Calculated properties

Compound & Symmetry & Theory & net magnetic moment μ [μB/atom] \\
\hline
intermetallic La5Zn14 & Cmmm, no. 65 & PBE & 0.00 \\